DFT results

1. SeZr3, film with its surfaces parallel to the (110) planes, t ≈ 8 Å, outermost Zr atoms replaced with Hf: r2SCAN density of electronic states g(E) within roughly 0.2 eV on either side of the Fermi level 1.083 states/eV per atom
2. PdRuZr2 in P4/mmm: HSE06 density of electronic states g(E) within roughly 0.2 eV on either side of the Fermi level 0.658 states/eV per atom, mean magnitude of the group velocity on the Fermi surface 4.979 10⁵ m/s
3. B2Ga2InSb5 in R3m: r2SCAN density of electronic states g(E) within roughly 0.2 eV on either side of the Fermi level 0.077 states/eV per atom
4. CoNi2Pd (11-20) in P-6m2, slab thickness = 3.8 Å: HSE06 density of electronic states g(E) within roughly 0.2 eV on either side of the Fermi level 0.223 states/eV per atom, spin polarization near the Fermi level -7.54 %, largest on-site spin moment 2.292 μB
5. Al8Co3Cu2 (1 1 0) in Cmmm, slab thickness = 13.1 Å: LDA density of electronic states g(E) within roughly 0.2 eV on either side of the Fermi level 0.441 states/eV per atom
6. As2SSc3, film with its surfaces parallel to the (10-10) planes, roughly 10 Å in thickness, corresponding to a {211} face of the cubic parent: LDA density of electronic states g(E) within roughly 0.2 eV on either side of the Fermi level 0.770 states/eV per atom
7. Mo6Ta in R-3: HSE06 density of electronic states g(E) within roughly 0.2 eV on either side of the Fermi level 0.398 states/eV per atom
8. GaLa2Te in R-3m: SCAN+rVV10 density of electronic states g(E) within roughly 0.2 eV on either side of the Fermi level 0.591 states/eV per atom, mean magnitude of the group velocity on the Fermi surface 3.823 10⁵ m/s
9. BiC2GaSc4 in P-6m2: LDA density of electronic states g(E) within roughly 0.2 eV on either side of the Fermi level 0.377 states/eV per atom
10. GaRu2V2 (1 1 0) in Cmcm, slab thickness = 11.9 Å: PBEsol density of electronic states g(E) within roughly 0.2 eV on either side of the Fermi level 0.748 states/eV per atom
11. Pt8Sb (1 1 0) in I4/mmm, slab thickness = 11.9 Å: SCAN+rVV10 density of electronic states g(E) within roughly 0.2 eV on either side of the Fermi level 1.061 states/eV per atom
12. CSb2Ti6 in Fm-3m: PBEsol density of electronic states g(E) within roughly 0.2 eV on either side of the Fermi level 0.989 states/eV per atom, G_Hill 28.64 GPa, Young's modulus (Voigt–Reuss–Hill average) 80.59 GPa, elastic constant C11 149.2 GPa, elastic constant C12 141.2 GPa, elastic constant C44 77.49 GPa
13. nickel(II) selenide in P-3m1, 2D slab, layer number N = 1: r2SCAN density of electronic states g(E) within roughly 0.2 eV on either side of the Fermi level 0.743 states/eV per atom
14. MgPd3P, (010) film, about 8 Å thick (on the ordered crystal's own axes): OFR2 density of electronic states g(E) within roughly 0.2 eV on either side of the Fermi level 0.542 states/eV per atom
15. Ni2InGa2, (10-10) film, about 11 Å thick (on the ordered crystal's own axes), with Al for the outermost Ga: PBEsol density of electronic states g(E) within roughly 0.2 eV on either side of the Fermi level 0.479 states/eV per atom
16. AlMn2Si (1 0 0) in I4/mmm, slab thickness = 3.7 Å: r2SCAN (remark: doubtful) density of electronic states g(E) within roughly 0.2 eV on either side of the Fermi level 0.512 states/eV per atom, spin polarization near the Fermi level -67.52 %
17. CaMnIrGe2 in I-4m2, (100) surface, 6.0 Å film: HISS density of electronic states g(E) within roughly 0.2 eV on either side of the Fermi level 0.290 states/eV per atom, spin polarization near the Fermi level 10.26 %, largest on-site spin moment 4.185 μB
18. C2Hf4N3Nb (1 1 0) in I4mm, slab thickness = 6.8 Å: PBEsol density of electronic states g(E) within roughly 0.2 eV on either side of the Fermi level 0.278 states/eV per atom
19. YPd2Sn, (110) film, about 7 Å thick, with Rh for the outermost Pd: PBEsol density of electronic states g(E) within roughly 0.2 eV on either side of the Fermi level 0.758 states/eV per atom
20. N2ScTa (11-20) in P63/mmc, slab thickness = 7.6 Å: PBEsol density of electronic states g(E) within roughly 0.2 eV on either side of the Fermi level 0.385 states/eV per atom
21. BaCd2 (1 1 0) in Imma, slab thickness = 6.6 Å: r2SCAN+rVV10+SOC density of electronic states g(E) within roughly 0.2 eV on either side of the Fermi level 0.825 states/eV per atom
22. Sc2Si3 in Fdd2, (100) surface, 4.5 Å film: LDA density of electronic states g(E) within roughly 0.2 eV on either side of the Fermi level 0.725 states/eV per atom
23. PS4Sc5 (0 0 1) in Immm, slab thickness = 9.1 Å: r2SCAN density of electronic states g(E) within roughly 0.2 eV on either side of the Fermi level 0.674 states/eV per atom
24. CuMnNi2 in I4/mmm: HSEsol density of electronic states g(E) within roughly 0.2 eV on either side of the Fermi level 0.336 states/eV per atom, spin polarization near the Fermi level -33.30 %, largest on-site spin moment 3.937 μB
25. Ti5Zr (10-10) in P-62m, slab thickness = 8.9 Å: PBEsol density of electronic states g(E) within roughly 0.2 eV on either side of the Fermi level 1.509 states/eV per atom
26. Al4CuNi (10-10) in P-3m1, slab thickness = 7.3 Å: r2SCAN density of electronic states g(E) within roughly 0.2 eV on either side of the Fermi level 0.393 states/eV per atom
27. Au4Sc5Zr in P4/mmm: PBEsol density of electronic states g(E) within roughly 0.2 eV on either side of the Fermi level 0.903 states/eV per atom
28. GeNi2Y (10-10) in P63/mmc, slab thickness = 7.0 Å: r2SCAN density of electronic states g(E) within roughly 0.2 eV on either side of the Fermi level 0.703 states/eV per atom
29. Cu2FePt in I-4m2: PBEsol density of electronic states g(E) within roughly 0.2 eV on either side of the Fermi level 0.764 states/eV per atom, mean magnitude of the group velocity on the Fermi surface 2.902 10⁵ m/s, spin polarization near the Fermi level -61.05 %, G_Hill 66.57 GPa, Young's modulus (Voigt–Reuss–Hill average) 179.7 GPa, elastic constant C11 244.8 GPa
30. Ge2Pd2Pt in Cmc21: r2SCAN density of electronic states g(E) within roughly 0.2 eV on either side of the Fermi level 0.325 states/eV per atom
31. TaSe2 in P-6m2, sheet, 4 layers: HSE06+D3(BJ) density of electronic states g(E) within roughly 0.2 eV on either side of the Fermi level 0.649 states/eV per atom
32. AuBiSn (1 1 0) in F-43m, slab thickness = 9.7 Å: vdW-DF-C09 (remark: doubtful) density of electronic states g(E) within roughly 0.2 eV on either side of the Fermi level 0.565 states/eV per atom